Rh<sub>3</sub>Ni<sub>2</sub>V<sub>3</sub> (Pmmm, #47) by r2SCAN => net magnetization 0.0 μB per atom
RhAcRbO<sub>3</sub> (C2/m, #12) by r2SCAN => net magnetization 0.0 μB per atom